Simulation summary

Calculations on monoclinic HfZr2B2 in No. 12 with HSE12s yield a density of states within about 0.4 eV of the Fermi level of 0.431 states/eV per atom.

Calculations on orthorhombic Na2GaI3 in No. 71 with PET-MAD-S 1.6 (machine-learned potential) yield a lowest optical phonon at the zone centre (negative if imaginary) of 26.66 cm⁻¹.

With DFT-PBEsol, we obtain for orthorhombic NbCoPd in No. 44 a volume of 14.1 Å³ per atom.

With DFT-r2SCAN, we obtain for Y6WO12 in R-3 (-3% biaxial strain in the (11-20) plane) a static permittivity of 21.2.

Calculations on rhombohedral LiRuAs2O6 in No. 146 with DFT-PBEsol (remark: not the ground state; without LO-TO splitting) yield a top optical phonon of 721 cm⁻¹.

Calculations on trigonal ordered Cd1.5Hg0.5MnTe3 in No. 156 (cell parameters taken from Cd3HgZn2Te6) with DFT-HSE06 yield a calculated band gap of 1.20 eV.

Calculations on rhombohedral ordered InAs0.4Sb0.6 in No. 160 with DFT-r2SCAN yield a density of 5.564 g/cm³, a mean distance to the nearest neighbour of 2.722 Å, a lattice constant a of 4.513 Å, a lattice constant c of 55.29 Å and a mean distance from the In site to its 4 nearest neighbours of 2.765 Å.

Calculations on orthorhombic NbO2At in No. 63 with rVV10 yield a volume of 20.4 Å³ per atom.